Calculated properties

crystal & symmetry & case & theory & remark & surface energy [J/m2] \\
\hline
GdRh4B4 & P42/nmc & (110) surface & DFT-r2SCAN & - & 1.87 \\
monoclinic GaTi2Si3 (100) & C2, monoclinic & - & DFT-r2SCAN & - & 1.55 \\
orthorhombic Ga2Y5O2 (031) & Imma, orthorhombic & - & DFT-r2SCAN & - & 1.04 \\
orthorhombic Ga2CoY (111) & Cmmm, orthorhombic & - & r2SCAN+rVV10 & - & 1.68 \\
orthorhombic Al5RuMn4 (105) & Pmmm, orthorhombic & - & DFT-r2SCAN & - & 1.80 \\
tetragonal AgSc2Si2 (100) & P4/mbm, tetragonal & - & r2SCAN+rVV10 & - & 1.74 \\
SrCaYBiO6 & P21 & (11-2) surface & DFT-r2SCAN & - & 1.23 \\
Na2TiNbSi2O8(PO4) & Cc & (100) surface & DFT-r2SCAN & - & 0.86 \\
orthorhombic WLuN2 (012) & Pnma, orthorhombic & - & r2SCAN+rVV10 & - & 2.36 \\
monoclinic TaZr2Te6 (20-1) & C2/m, monoclinic & - & DFT-r2SCAN & - & 0.05 \\
hexagonal In12SrO19 (10-11) & P63/mmc, hexagonal & - & r2SCAN+rVV10 & may be polar & 1.69 \\
C11b Ni2Ta (112) & - & no spin & DFT-r2SCAN & - & 2.65 \\
tetragonal BiGa2Sc5 (001) & I4/mcm, tetragonal & - & DFT-r2SCAN & - & 0.93 \\
orthorhombic MnBrF (001) & Pmmn, orthorhombic & - & DFT-r2SCAN & - & 0.03 \\
hexagonal La4SrSi3O13 (10-12) & P63, hexagonal & - & DFT-r2SCAN & - & 1.11 \\
monoclinic ScLaNaSbO6 (110) & P21, monoclinic & - & DFT-r2SCAN & - & 1.25 \\
rhombohedral Fe7Mn6 (10-14) & R-3m, rhombohedral & - & DFT-r2SCAN & - & 2.17 \\
tetragonal Pd5Nb4 (301) & I4/mmm, tetragonal & - & DFT-r2SCAN & - & 1.91 \\
ZnSr2Ge2O7 melilite (201) & - & - & r2SCAN+rVV10 & perhaps lowered by a distortion & 1.09 \\
C40 chromium disilicide (11-20) & P6222, hexagonal & no spin & DFT-PBEsol & - & 2.37 \\
Cs2PSe5 & P-1 & (01-1) surface & r2SCAN+rVV10 & - & 0.22 \\
LaF3 & P63/mmc & (10-11) surface & DFT-r2SCAN & - & 0.70 \\
orthorhombic Fe6SiB2 (121) & Immm, orthorhombic & - & DFT-r2SCAN & - & 2.34 \\
orthorhombic HgSc4S2 (130) & Cmcm, orthorhombic & - & DFT-r2SCAN & - & 0.93 \\